We ran HISS on oxygen vacancy in amorphous indium–gallium oxide (In:Ga atomic ratio 1:2) (site-averaged) (remark: a learned potential made the glass; not checked against measurements; only 15 of 32 sites gave a value; in r2SCAN it would probably ionise first at most sites; a larger cell would probably lower r2SCAN's barrier at most sites) and found that its lowest single-hop vacancy migration barrier, charge 0 is 1.91 eV.